With SevenNet-0 (machine-learned potential), we obtain for the Ni-Cu compound Ni$_2$Cu$_5$ [R$\bar{3}$m] (+2.4% biaxial strain in (0001), no Poisson relaxation) a strain-induced change in total energy of 12.59 meV/atom and a ⟨σ$_∥$⟩ (tension positive) of 6.923 GPa.
With DFT (PBEsol), we obtain for cementite-type Co$_3$C (under uniaxial strain of -1.2% in the [100] direction) a longest center-to-vertex distance in the C coordination polyhedron of 1.956 Å and a strain averaged over the two transverse directions of 0.419 %.
With DFT (PBE), we obtain for the Fe-Ni-Sn compound FeNi$_2$Sn$_7$ [Fmm2] an E$_f$ of -0.02 eV/atom.
Calculations on the Co-Cu compound CoCu [P$\bar{6}$m2] with EAM (force field) yield a c$_{44}$ of 49.48 GPa.
Calculations on the tantalum tungsten selenide TaWSe$_4$ [P$\bar{6}$m2] with SCAN yield a DOS near E$_F$ (about ±0.2 eV) of 0.415 states/eV per atom.
With DFT (LDA), we obtain for In$_2$GaNAs$_2$ [Imm2] (+2.4% biaxial strain in (010), no Poisson relaxation) a DOS near E$_F$ (about ±0.2 eV) of 0.107 states/eV per atom, a strain-induced change in total energy of 12.50 meV/atom and a ⟨σ$_∥$⟩ (tension positive) of 3.773 GPa.
Calculations on ordered RuGe$_{0.25}$Si$_{0.75}$ [R3] with PET-OMat-S (machine-learned potential) yield a bulk modulus K of 187 GPa.
With revTPSS, we obtain for ordered Ge$_{0.75}$Si$_{0.25}$ [R3m] a mean atomic volume of 22.3 Å³/atom.